compound & symmetry & method & Im ε_inter at ħω = 0.5 eV & Im ε_inter at ħω = 0.75 eV & Im ε_inter at ħω = 1 eV & Im ε_inter at ħω = 1.25 eV & Im ε_inter at ħω = 1.5 eV & Im ε_inter at ħω = 2 eV \\
\hline
Sc3CoGa3Sn2 & P-62m & r²SCAN & 13 & 10 & 15 & 21 & 31 & 22 \\
Mg4PdPtSi2 & P-6m2 & r²SCAN & 17 & 11 & 6.1 & 6.4 & 9.9 & 20 \\